DFT results

the reaction Ni(CH2CHCH2)(Cp)* → Ni(CH2CHCH2)* + (Cp)* on Si-terminated NiSi2(111) precovered with 5.2 CH2CHCH2 per nm², 1.15 nm² cell / RPBE//rev-vdW-DF2 (remark: the surface itself rearranges; the layer rearranges into a lower form than its reference; counts from the reactant's rearranged layer; the top may be too high, as its layer is in a higher form than the reactant's; the search may have missed a lower arrangement of the layer; a lower path may have been missed; only an estimate, as no saddle converged; the reactant is unbound in this method, so this means little) / activation barrier from the adsorbed reactant: 5.09 eV
amorphous indium gallium oxide with an atomic In:Ga ratio of 1:1, Ga atom (neighbours O at 1.79, 1.83 and 1.84 Å; nearest metal Ga at 2.75 Å; 2.03 Å from the defect) at an O vacancy holding one H (charge 0; as H on metal; the missing O was bonded to 1 In and 2 Ga; nearest metals Ga at 2.0 Å, Ga at 2.3 Å, In at 2.4 Å, In at 2.7 Å and In at 3.5 Å) / HSE06 on r²SCAN geometries (remark: not checked against measurements; a learned potential made the glass; this method's Ga and In couplings were 30 to 70% too small in two measured radicals; the isotropic part lacks core polarization; this form is never the stable one in HSE06) / isotropic ⁶⁹Ga hyperfine coupling: 660 MHz / principal ⁶⁹Ga hyperfine value (smallest in size): 604 MHz / principal ⁶⁹Ga hyperfine value (middle in size): 611 MHz / principal ⁶⁹Ga hyperfine value (largest in size): 764 MHz
amorphous 4:1:1 indium-gallium-zinc oxide, O atom (bonded to 3 In and 1 Zn; 2.71 Å from the defect) at an O vacancy with one H 2.9 Å away (charge -1; as H on metal; the missing O was bonded to 3 In and 1 Zn; the metals nearest to the vacant site are In at 1.9 Å, In at 2.1 Å, Zn at 2.2 Å, In at 2.2 Å and In at 3.6 Å) / HSE06 on r²SCAN geometries (remark: such values missed their lab check; a learned potential made the glass; it may ionize in a larger cell; metals trap two of the electrons, and in HSE06 such forms are almost never as stable as charge +1) / quadrupole coupling C_Q of ¹⁷O: 4.31 MHz
atomic O adsorbed on Ir(211) precovered with 9.1 O per nm², 1.09 nm² cell / rev-vdW-DF2 (remark: the layer rearranges into a higher form than its reference, and a lower one may exist; the layer has a lower arrangement that the search missed; the search may have missed a lower arrangement of the layer) / shortest bond from adsorbate O to surface Ir: 1.93 Å
gas-phase proton-transfer reaction GeH4 + (CH3)2NNH2 → GeH3NHN(CH3)2 + H2 / ωB97X-D3(BJ) / Ge-H distance (reacting bond in the first reactant): 1.53 Å / Ge-H Mayer bond order (reacting bond in the first reactant): 0.96 / Hirshfeld charge on the Ge in the first reactant: 0.24 e / H-N distance (reacting bond in the second reactant): 1.01 Å / H-N Mayer bond order (reacting bond in the second reactant): 0.99
surface reaction CH3CH2CH2CH(a) → CH3CH2CH2C(a) + H(a) on the Si termination of hexagonal MoSi2(10-11) / harmonic transition-state theory on r²SCAN+rVV10//rev-vdW-DF2 (remark: the same calculation in rev-vdW-DF2 missed its lab check on barriers) / log10 of the forward rate constant in s⁻¹ (200 °C): 4.7 / log10 of the forward rate constant in s⁻¹ (300 °C): 6.1 / log10 of the forward rate constant in s⁻¹ (400 °C): 7.1 / log10 of the backward rate constant in s⁻¹ (300 °C, per site at unit coverages): 7.3
NH2/NH-terminated β-Si3N4(0001) (6.0 NH2 nm⁻², 6.0 NH nm⁻²), band of the symmetric N-H stretch of NH2 bonded to Hf (the higher in wavenumber of 2 such; one mode per cell) at the reacting site before the step N-HfCl(NH2)2* + NH3 → N-Hf(NH2)3* + HCl (earlier: HfCl4 binds at N-H and loses Cl as HCl, then NH3 replaces the grafted group's Cl with NH2, releasing HCl (twice)), in-plane cell area of 1.5 nm² / PBEsol (remark: not checked against measurements; rough, from few k-points) / infrared intensity (per cell, summed over both in-plane directions): 19 km/mol
hydroxylated rutile SnO2(110) at terminal and bridging OH coverages of 4.7 and 4.7 per nm², reaction O-H* + InMe2(dmp) → O-InMe(dmp)* + CH4 (first ligand exchange; dmp = 3-dimethylaminopropyl), A = 1.29 nm² per surface cell / RPBE//r²SCAN+rVV10 (remark: r2SCAN+rVV10 missed its lab check on barriers; a barrierless path may exist; a higher saddle may lie on the way; other bonds change too; sensitive to the slab's thickness) / activation barrier (from the adsorbed state): 0.81 eV / transition-state energy (relative to the separated reactants): 1.23 eV / reverse barrier (from the adsorbed products): 1.85 eV / overall barrier (largest rise from any state to a later one, desorption included): 1.23 eV
clean (111) surface of aluminum, N atom (in NH; bonded to H, and to 3 Al of the surface) of the adsorbed product of the step NH2* → NH* + H* (earlier: NH2 is adsorbed alone), 0.91 nm⁻² coverage / r²SCAN ΔSCF on r²SCAN+rVV10 geometries (remark: not checked against measurements; the product may have lower forms) / core-level N 1s binding-energy shift (relative to N bonded to 3 H in gaseous NH3, after adding the adsorbate-free surface's work function): -3.97 eV / initial-state part of the N 1s shift (relative to N bonded to 3 H in gaseous NH3, after adding the adsorbate-free surface's work function): 0.70 eV / final-state (screening) part of the N 1s shift (relative to N bonded to 3 H in gaseous NH3, after adding the adsorbate-free surface's work function): -4.67 eV
amorphous indium gallium oxide with an atomic In:Ga ratio of 1:5, O atom (bonded to 1 In and 2 Ga; 3.82 Å from the defect) at interstitial H (charge +1; as a hydroxyl; nearest metals Ga at 2.3 Å, Ga at 2.5 Å, Ga at 2.6 Å, Ga at 3.0 Å and Ga at 3.2 Å) / HSE06 on r²SCAN geometries (remark: such values missed their lab check; a learned potential made the glass) / quadrupole coupling C_Q of ¹⁷O: 5.23 MHz
monoclinic HfO2 (P21/c), N–Zr defect pair (N(i)–Zr(Hf)), charge +2, spin 1/2, about C1 symmetry, nucleus: Hf with 7 O at 2.03 to 2.26 Å and 1 N at 2.93 Å, 2.93 Å from the atom with the most spin / PBEsol on HSE06 geometries / net spin on the atom (in its Voronoi cell): 0.010 electrons
alpha-Al2O3, Zn–C defect pair (Zn(Al)–C(Al)), charge +1, C1 symmetry, local vibrational mode: the 2nd highest of 3 / RPBE at r²SCAN's lattice (remark: its lab check passed, but had no case like this) / harmonic wavenumber: 1345 cm-1
α-quartz SiO2 (P3221), Ga on Si's site next to S on O's site, charge 0, spin 1/2, about C1 symmetry, nucleus: Si with 3 O at 1.59 to 1.60 Å and 1 S at 2.12 Å, 2.12 Å from the atom with the most spin / PBEsol on HSE06 geometries / net spin on the atom (in its Voronoi cell): 0.007 electrons
N2 adsorbed on Al/Cu-terminated η2-CuAl(001) (axes b < c < a) / detailed balance with unit sticking on rev-vdW-DF2 (remark: this method missed its lab check on binding energies) / log10 of the desorption rate constant in s⁻¹ (200 °C): 13.0 / log10 of the desorption rate constant in s⁻¹ (300 °C): 13.3 / log10 of the desorption rate constant in s⁻¹ (400 °C): 13.4
interstitial hydrogen near the interface of amorphous Al2O3 on (-201) β-Ga2O3, 4.3 Å into the β-Ga2O3 from interface 1, bonded to 1 O at charge +1, bonded to 2 Ga at charge -1 / HISS (remark: one site in one model; shallow levels aren't counted) / stable charge with the Fermi level at the VBM of β-Ga2O3: 1 e / stable charge with the Fermi level at the CBM of β-Ga2O3: -1 e
polar orthorhombic (Pca21) ZrO2 with V on 12.5% of the cation sites and N on 6.25% of the anion sites, stress-free, one quasi-random Zr28V4O60N4 cell, uniform polarization reversal through the tetragonal structure / HSE06 on r²SCAN+rVV10 geometries (remark: not checked against measurements; the polar phase is strongly distorted; a more distorted form of the stress-free polar phase is lower) / switching barrier: 63.2 meV per formula unit